Task: estimate the r2SCAN result for Zr2MnS4 (Fd-3m) (no spin).
Answer: DOS near E_F (about ±0.4 eV) 0.831 states/eV per atom

Task: estimate the AM05 result for hexagonal Ti₄InAs₃ (P6₃/mmc).
Answer: DOS near E_F (about ±0.4 eV) 0.657 states/eV per atom

Task: estimate the PBEsol result for hexagonal Ti₃Te₄ (P6₃/m) (same cell size and shape as Sb₃Te₄).
Answer: DOS near E_F (about ±0.4 eV) 1.085 states/eV per atom

Task: estimate the optB86b-vdW result for tetragonal Cr₅B₃ (I4/mcm) (+1.5% (001) biaxial strain).
Answer: DOS near E_F (about ±0.4 eV) 0.847 states/eV per atom

Task: estimate the OFR2 result for monoclinic Cu₃AuAg₂Zn₈ (Pm) (P = 2.5 GPa) (remark: doubtful: the cell's symmetry or starting geometry may have kept it from a lower structure).
Answer: DOS near E_F (about ±0.4 eV) 0.227 states/eV per atom

Task: estimate the r2SCAN+D3(BJ) result for orthorhombic TaPtTe₅ (Cmcm) (-3% (010) biaxial strain).
Answer: DOS near E_F (about ±0.4 eV) 0.257 states/eV per atom, strain energy per atom 25.87 meV atom⁻¹ and avg. in-plane stress (+ = tension) -5.082 GPa

Q: What does PBEsol give for Pt7Ge3Si (P-6m2) (on the lattice of Ni7Ge3Si)?
A: The DOS near E_F (about ±0.4 eV) is 0.293 states/eV per atom.

Task: estimate the HSE06 result for Ga4Al2NSb5 (Pm).
Answer: DOS near E_F (about ±0.4 eV) 0.108 states/eV per atom

Q: What does PBEsol give for tetragonal Ir₄Rh₄Zn₄Al₃Ga (P-42m) (remark: doubtful)?
A: The DOS near E_F (about ±0.4 eV) is 0.313 states/eV per atom.

Q: What does HSE06 give for MnP-type IrSi?
A: The DOS near E_F (about ±0.4 eV) is 0.306 states/eV per atom.

Q: What does r2SCAN give for MnCo2Pt8 (C2/m) (-3% biaxial strain in the (100) plane)?
A: The DOS near E_F (about ±0.4 eV) is 0.780 states/eV per atom, the spin polarisation in the vicinity of the Fermi level is -18.09 % and the largest on-site spin moment is 3.910 Bohr magnetons.

Task: estimate the r2SCAN+rVV10 result for trigonal VMo₂O₈ (P-3m1).
Answer: DOS near E_F (about ±0.4 eV) 0.208 states/eV per atom, spin polarisation in the vicinity of the Fermi level 99.20 % and largest on-site spin moment 0.906 Bohr magnetons

Q: What does HSE06 give for cubic LuMn₆Se₈ (Fm-3m) (uniaxial [111] strain of +1%) (remark: not the ground state)?
A: The DOS near E_F (about ±0.4 eV) is 0.134 states/eV per atom, the spin polarisation in the vicinity of the Fermi level is 87.47 % and the largest on-site spin moment is 4.460 Bohr magnetons.

Q: What does v2-sregTM give for cubic PdCl₂ (Pa-3)?
A: The DOS near E_F (about ±0.4 eV) is 0.648 states/eV per atom.

Q: What does r2SCAN give for monoclinic Hf₄CoSe₈ (C2/m)?
A: The DOS near E_F (about ±0.4 eV) is 0.281 states/eV per atom, the spin polarisation in the vicinity of the Fermi level is -3.14 % and the largest on-site spin moment is 1.901 Bohr magnetons.

Task: estimate the PBEsol result for La4IrO7 (C2/m) (-4.5% uniaxial strain along [010]).
Answer: DOS near E_F (about ±0.4 eV) 0.114 states/eV per atom, strain energy per atom 26.99 meV atom⁻¹ and stress along the uniaxial loading direction (positive for tension) -13.00 GPa

Task: estimate the r2SCAN+D3(BJ)-ATM result for C18H8N4Se2 (C2/m).
Answer: DOS near E_F (about ±0.4 eV) 0.122 states/eV per atom

Q: What does r2SCAN give for orthorhombic Au₆Mn₅ (Immm)?
A: The DOS near E_F (about ±0.4 eV) is 0.403 states/eV per atom, the spin polarisation in the vicinity of the Fermi level is -0.12 % and the largest on-site spin moment is 4.106 Bohr magnetons.

Task: estimate the HSE06 result for tetragonal K₂ZrTaN₆ (I4/mmm).
Answer: DOS near E_F (about ±0.4 eV) 0.823 states/eV per atom

Task: estimate the r2SCAN result for trigonal In₄Al₂N₃As₃ (P3m1) (P = 1.5 GPa).
Answer: DOS near E_F (about ±0.4 eV) 0.100 states/eV per atom

Q: What does PBEsol+SOC give for TaWB (P4/mbm)?
A: The DOS near E_F (about ±0.4 eV) is 0.375 states/eV per atom.

Q: What does r2SCAN give for triclinic Ag₄TeSe₂ (P1)?
A: The DOS near E_F (about ±0.4 eV) is 0.109 states/eV per atom.

Task: estimate the rev-vdW-DF2 result for trigonal Ti₃TaSe₈ (P-3m1) (same cell size and shape as Hf₃TaSe₈).
Answer: DOS near E_F (about ±0.4 eV) 0.521 states/eV per atom

Task: estimate the rMS-RPBEl result for monoclinic PdPt₃Si₄ (Cm).
Answer: DOS near E_F (about ±0.4 eV) 0.247 states/eV per atom